Al3N2P (space group P31m) was studied in vdW-DF3-opt1, where its hole mass (harmonic mean over directions) equals 0.597 m_e. Within rVV10, Ti2MoS5Se (space group Cm) is found to have a lowest optical phonon at the zone centre (negative if imaginary) of 80.80 cm⁻¹. Within DFT-r2SCAN, Ti2PtAg (space group P4/mmm) is found to have a resistivity times mean free path, ρλ (in the basal plane) of 6.529 10⁻¹⁶ Ω m² and a resistivity times mean free path, ρλ (along c) of 6.977 10⁻¹⁶ Ω m². Sc2AlGaW2O12 (space group P-3) was studied in PET-OMat-S (machine-learned potential), where its transverse speed of sound in a polycrystal equals 3.767 km/s and its elastic Debye temperature equals 561.2 K. Within DFT-PBEsol, LaY2In (space group Pmm2) is found to have an energy of formation of -0.24 eV per atom. Within DFT-HSE06, ScZrTaO6 (space group P42nm) is found to have a calculated band gap of 4.96 eV. NiCu2Al (space group F-43m) was studied in DFT-HSE06, where its calculated band gap equals 0.00 eV. Within DFT-HSE06, CsBrF2 (space group Pnnm) (pressurized to 2 GPa) is found to have a calculated smallest direct gap of 5.283 eV.